SevenNet-l3i5 (machine-learned potential) gives Ba1 Ge1 Mn1 in P4/nmm, #129 (remark: doubtful: it relaxed to a cell whose proportions differ from the given one's by over 8%; without LO-TO splitting) a highest zone-center phonon frequency of 237 cm⁻¹.
PET-OMAD-S+D3(BJ) (machine-learned potential) gives 3R-ZnIn2S4 ((0001) biaxial strain, ε = +1%) (remark: without LO-TO splitting) a highest zone-center phonon frequency of 365 cm⁻¹.
PET-OMat-S (machine-learned potential) gives La2 Te1 Ti1 in R-3m, #166 (remark: not the ground state; without LO-TO splitting) a highest zone-center phonon frequency of 174 cm⁻¹.
PBEsol gives Cs2 H5 K1 O1 Zr1 in I4mm, #107 (+0.5% [100] uniaxial strain) (remark: without LO-TO splitting) a highest zone-center phonon frequency of 1440 cm⁻¹.
LDA gives Bi4As2Se3 in P-3m1 (remark: without LO-TO splitting) a highest zone-center phonon frequency of 176 cm⁻¹.
r2SCAN gives Al7 As5 Sb2 in R3m, #160 (remark: without LO-TO splitting) a highest zone-center phonon frequency of 385 cm⁻¹.
PBEsol predicts that Au2 Ba1 Se4 Si1 in I222, #23 (remark: without LO-TO splitting) has a highest zone-center phonon frequency of 403 cm⁻¹.
MACE-MPA-0 (machine-learned potential) predicts that Co2 Mg1 Ta1 in P4/mmm, #123 (remark: without LO-TO splitting) has a highest zone-center phonon frequency of 302 cm⁻¹.